Calculated properties

crystal	system	functional	remark	result
amorphous Hf<sub>16.67</sub>Si<sub>16.67</sub>O<sub>66.67</sub>	Cd incorporated on the Si site (Cd<sub>Si</sub>)	HSE06 hybrid DFT	this method missed its lab check; a learned potential made the glass; only 2 of 6 sites gave a value	standard deviation over sites of the vertical level above valence band (charge -1 to 0) 0.12 eV
amorphous Sn<sub>33.33</sub>O<sub>66.67</sub>	Ni incorporated on the Sn site (Ni<sub>Sn</sub>)	HSE06 hybrid DFT	this method missed its lab check; a learned potential made the glass; often inside a band	standard deviation over sites of the vertical level above valence band (charge -1 to -2) 0.39 eV
amorphous Si<sub>42.86</sub>N<sub>57.14</sub>	N vacancy (V<sub>N</sub>)	HSE06 hybrid DFT	this method missed its lab check in oxides; a learned potential made the glass; only 3 of 12 sites gave a value	standard deviation over sites of the vertical level above valence band (charge +2 to +3) 0.65 eV